Calculated properties

Crystal	Space group	System	Method	⁷Li isotropic hyperfine coupling constant [MHz]	⁷Li dipolar hyperfine coupling T (A∥ = a_iso + 2T) [MHz]	e²qQ/h for ⁷Li [MHz]	Atomic spin population (Voronoi partitioning) [electrons]
beta-Ga2O3	C2/m	defect pair of chlorine replacing oxygen and lithium replacing gallium, charge +1, spin 1, on the Ga site with 4 O at a mean 1.84 Å and the O site with 3 Ga at a mean 1.91 Å, about Cs symmetry, nucleus: Li with 3 O at 1.78 to 1.84 Å and 1 Cl at 2.24 Å, part of the defect, 1.84 Å from the atom with the most spin	DD-PBE0 on HSE06 geometries	-4.18	1.97	-0.28	-0.011